DFT results

1. ZnMg3N (Pm-3m): PBEsol electronic DOS in a window of about ±0.4 eV centered on the Fermi energy 0.308 states/eV per atom, G_VRH 52.11 GPa, Hill-averaged Young's modulus 126.9 GPa, elastic stiffness coefficient c11 132.8 GPa, elastic stiffness coefficient c12 45.74 GPa, elastic stiffness coefficient c44 58.75 GPa
2. A15 InNb3, aluminum on the indium site (Al_In), 1/8 substitution: HSE06 electronic DOS in a window of about ±0.4 eV centered on the Fermi energy 1.027 states/eV per atom
3. WAs2 (C2/m): HSE06 electronic DOS in a window of about ±0.4 eV centered on the Fermi energy 0.258 states/eV per atom
4. Hf5Pt3 (P63/mcm), neutral Hf vacancy (5-fold site), 32-atom cell: r2SCAN+SOC electronic DOS in a window of about ±0.4 eV centered on the Fermi energy 0.804 states/eV per atom
5. InCu8 (I4/mmm): HSE06 electronic DOS in a window of about ±0.4 eV centered on the Fermi energy 0.243 states/eV per atom
6. Ir2Hf2Ca (Fmmm): WC electronic DOS in a window of about ±0.4 eV centered on the Fermi energy 0.609 states/eV per atom
7. Hf6BGe2 (P31m), neutral hafnium vacancy (V_Hf) (11-fold site), simulation box of 27 atoms: r2SCAN electronic DOS in a window of about ±0.4 eV centered on the Fermi energy 0.671 states/eV per atom
8. Al2Ag2La (Cmme): r2SCAN+SOC electronic DOS in a window of about ±0.4 eV centered on the Fermi energy 0.547 states/eV per atom
9. Sr3Ca5 (Cmmm): r2SCAN+SOC electronic DOS in a window of about ±0.4 eV centered on the Fermi energy 1.125 states/eV per atom
10. hexagonal magnesium diboride, chromium on the magnesium site (Cr_Mg), 1/8 substitution: SCAN electronic DOS in a window of about ±0.4 eV centered on the Fermi energy 0.304 states/eV per atom, DOS spin polarization near EF 2.55 %, total magnetic moment per cell 1.127 μB, maximum spin magnetic moment on a single atom 0.833 μB
11. SnZrHf (P31m), sodium on the hafnium site (Na_Hf), 1/9 substitution: rev-vdW-DF2 electronic DOS in a window of about ±0.4 eV centered on the Fermi energy 0.709 states/eV per atom
12. Ga2Zn6Mg (Immm), neutral gallium self-interstitial (Ga_i), simulation box of 27 atoms: r2SCAN electronic DOS in a window of about ±0.4 eV centered on the Fermi energy 0.277 states/eV per atom
13. Al3Cu2NiIr2 (Cmm2), neutral copper vacancy (V_Cu), simulation box of 32 atoms: r2SCAN electronic DOS in a window of about ±0.4 eV centered on the Fermi energy 0.483 states/eV per atom
14. dicalcium nitride (R-3m), oxygen on the nitrogen site (O_N), 1/16 substitution: LDA electronic DOS in a window of about ±0.4 eV centered on the Fermi energy 0.322 states/eV per atom
15. InIr4Y5 (P4/mmm): r2SCAN electronic DOS in a window of about ±0.4 eV centered on the Fermi energy 0.444 states/eV per atom
16. Ni5Al (P-62m), Hg substituting for Al, 1 in 6: r2SCAN electronic DOS in a window of about ±0.4 eV centered on the Fermi energy 1.066 states/eV per atom, DOS spin polarization near EF -59.58 %, maximum spin magnetic moment on a single atom 0.610 μB
17. Ti2ScBa3O9 (P-3m1), neutral barium vacancy (V_Ba) (site 1 of 2), simulation box of 30 atoms: HSE06 electronic DOS in a window of about ±0.4 eV centered on the Fermi energy 0.124 states/eV per atom, maximum spin magnetic moment on a single atom 0.856 μB
18. SnHfS2Te2 (Imma): LDA electronic DOS in a window of about ±0.4 eV centered on the Fermi energy 0.314 states/eV per atom
19. V2Cr3 (I4/mmm), neutral Cr-on-V antisite, 25-atom cell: optB88-vdW electronic DOS in a window of about ±0.4 eV centered on the Fermi energy 0.717 states/eV per atom
20. BiGd2O2 (I4/mmm), tantalum on the gadolinium site (Ta_Gd), x_Ta = 25%: vdW-DF-cx+U electronic DOS in a window of about ±0.4 eV centered on the Fermi energy 0.333 states/eV per atom, DOS spin polarization near EF 8.56 %, total magnetic moment per cell 21.49 μB, maximum spin magnetic moment on a single atom 6.883 μB
21. NbMoWPt2Si6 (Cm): HSE06 electronic DOS in a window of about ±0.4 eV centered on the Fermi energy 0.339 states/eV per atom, ΔH_mix relative to NbMo2Pt2Si6 (Cm) and NbW2Pt2Si6 (Cm) 0.572 meV per atom
22. AgSrO2 (P4/mmm), sulfur on the oxygen site (S_O), 1/16 substitution: PBEsol electronic DOS in a window of about ±0.4 eV centered on the Fermi energy 0.179 states/eV per atom
23. Cu3Ru4O12 (Im-3): HISS electronic DOS in a window of about ±0.4 eV centered on the Fermi energy 0.111 states/eV per atom
24. RuMo7N8 (P3m1), fluorine on the nitrogen site (F_N) (site 4 of 4), 1/16 substitution: OFR2 electronic DOS in a window of about ±0.4 eV centered on the Fermi energy 0.410 states/eV per atom